Computed values

When an O vacancy plus N close to the interface between monoclinic-phase HfO2(001) and amorphous SiO2 (z = 5.9 Å into m-HfO2, with z = 0 at interface 1) is calculated with TASK (remark: one site in one model; a metastable level in HSE06; the same calculation in HSE06 missed its lab check), the transition level above valence band of monoclinic HfO2 (+1/0) is 1.32 eV and the transition level above valence band of monoclinic HfO2 (0/-1) is 1.39 eV.